Simulation summary

[r²SCAN+rVV10] AgHg2InS4 [Cm]: real part of the dielectric constant at a wavelength of 633 nm = 7.6, imaginary part of the dielectric function at 633 nm = 2.1
[DFT-r2SCAN] Cr1 Fe2 Ir1 [I-4m2]: real part of the dielectric constant at a wavelength of 633 nm = 5.1, imaginary part of the dielectric function at 633 nm = 36
[DFT-r2SCAN] Ag4AuZn8 [Pmm2]: real part of the dielectric constant at a wavelength of 633 nm = -19, imaginary part of the dielectric function at 633 nm = 27
[DFT-r2SCAN] Hf2 Si2 W1 [P4/mbm]: real part of the dielectric constant at a wavelength of 633 nm = 3.6, imaginary part of the dielectric function at 633 nm = 20
[DFT-r2SCAN] Ir1 Ni3 Sc4 [Pmmm]: real part of the dielectric constant at a wavelength of 633 nm = -2.2, imaginary part of the dielectric function at 633 nm = 7.8
[DFT-r2SCAN] Ti2Rh2Zn3 [C2/m]: real part of the dielectric constant at a wavelength of 633 nm = 6.0, imaginary part of the dielectric function at 633 nm = 23
[DFT-r2SCAN] Ca1 Fe1 Ge2 Ru1 [I-4m2]: real part of the dielectric constant at a wavelength of 633 nm = 4.8, imaginary part of the dielectric function at 633 nm = 18
[DFT-r2SCAN] SrTl3 [Pm-3m]: real part of the dielectric constant at a wavelength of 633 nm = -20, imaginary part of the dielectric function at 633 nm = 6.7